DFT results

[SevenNet-l3i5 (machine-learned potential)] WMo₃N₂ [C2/m], -2% biaxial strain in the (010) plane: E(ε) − E(0) = 13.37 meV atom⁻¹, direction-averaged in-plane stress σ_ip (positive for tension) = -9.426 GPa
[PET-OMat-S (machine-learned potential)] Sr₂HfTiO₆ [Pmm2], -1.5% biaxial strain in the (010) plane: E(ε) − E(0) = 5.325 meV atom⁻¹, direction-averaged in-plane stress σ_ip (positive for tension) = -4.461 GPa
[DFT-LDA] Cd₂ZnS₂Se [Imm2], -2.4% biaxial strain in the (010) plane: E(ε) − E(0) = 8.780 meV atom⁻¹, direction-averaged in-plane stress σ_ip (positive for tension) = -2.492 GPa
[MACE-MPA-0 (machine-learned potential)] InGaAl2AsSb3 [Pm], +2% uniaxial strain along [010], other dimensions held: E(ε) − E(0) = 2.806 meV atom⁻¹, uniaxial stress (+ tensile, − compressive) = 1.500 GPa
[rigid-ion Morse (force field)] Sr2ZrTiO6 [I4/m], +3% biaxial strain in the (110) plane: E(ε) − E(0) = 20.69 meV atom⁻¹, direction-averaged in-plane stress σ_ip (positive for tension) = 7.925 GPa
[PBEsol+D3] PbSiGe₆ [Amm2], -1.6% uniaxial strain along [010]: E(ε) − E(0) = 1.897 meV atom⁻¹, uniaxial stress (+ tensile, − compressive) = -1.640 GPa
[r2SCAN+rVV10] ZrPdS4 [P2/m], +2.4% biaxial strain in the (100) plane, other dimensions held: E(ε) − E(0) = 10.94 meV atom⁻¹, direction-averaged in-plane stress σ_ip (positive for tension) = 3.405 GPa
[DFT (PBE)] HZO [P-4m2], +2.4% biaxial strain in the (001) plane, other dimensions held: E(ε) − E(0) = 21.51 meV atom⁻¹, direction-averaged in-plane stress σ_ip (positive for tension) = 12.26 GPa
[MACE-MPA-0 (machine-learned potential)] Cd₆S₅Se [P3m1], +0.8% biaxial strain in the (10-10) plane: E(ε) − E(0) = 0.729 meV atom⁻¹, direction-averaged in-plane stress σ_ip (positive for tension) = 0.543 GPa
[PET-OMat-S+D3(BJ) (machine-learned potential)] GaAl5As6 [Pmm2], +3% biaxial strain in the (001) plane, other dimensions held: E(ε) − E(0) = 19.53 meV atom⁻¹, direction-averaged in-plane stress σ_ip (positive for tension) = 4.293 GPa
[PET-OMAD-S (machine-learned potential)] Hf₂TiC₃ [P-3m1], +1.5% biaxial strain in the (0001) plane: E(ε) − E(0) = 7.563 meV atom⁻¹, direction-averaged in-plane stress σ_ip (positive for tension) = 6.965 GPa
[CHGNet 0.3.0 (machine-learned potential)] Sn₆MgZnO₈, two-dimensional crystal, +4% biaxial strain in its plane: E(ε) − E(0) = 16.90 meV atom⁻¹, average in-plane stress σ_2D (+ tensile, − compressive) = 1.693 N/m